Calculated properties

Calculations on an O atom (neighbours Zn at 1.87 Å (which has 4 O), Zn at 1.99 Å (5 O), In at 2.02 Å (5 O); 3.66 Å from the defect) at an O vacancy holding one H (charge -1; as H on metal; the missing O was bonded to 1 Ga and 2 Zn; nearest metals Zn at 1.8 Å, Zn at 2.5 Å, Ga at 2.7 Å, Zn at 3.4 Å and Ga at 3.8 Å) in a-InGaZnO₄ at a low density of 5.53 g/cm³ with HSE06 on r2SCAN geometries (remark: such values missed their lab check; a learned potential made the glass; metals trap two of the electrons, and in HSE06 such forms are almost never as stable as charge +1; the sign means little, as η is near 1) yield a quadrupole coupling C_Q of ¹⁷O of -3.58 MHz and a field-gradient asymmetry η of 0.91.